First-principles data

formula; symmetry; functional; remark; static dielectric constant; measured
CaY2MoO6; P1; r2SCAN+U and HSE06; -; 14.2; -
NaClO4·2H2O; P-1; r2SCAN and r2SCAN+rVV10; -; 4.8; -
Bi2Fe4O9; Pbam; r2SCAN+U and PBEsol+U; -; 17.8; static permittivity 10 (made by combustion synthesis)
strontium peroxide (SrO2); C2/c; r2SCAN meta-GGA; -; 9.2; -
SnSrF6; Fm-3m; r2SCAN meta-GGA; has imaginary modes; 4.3; -
AuBa2P; Fm-3m; r2SCAN and r2SCAN+rVV10; -; 31.5; -
Pd3Ca2O8; R-3m; r2SCAN meta-GGA; -; 10.6; -
Cr2MnGeSe6; R3; r2SCAN+U and HSE06; -; 21.1; -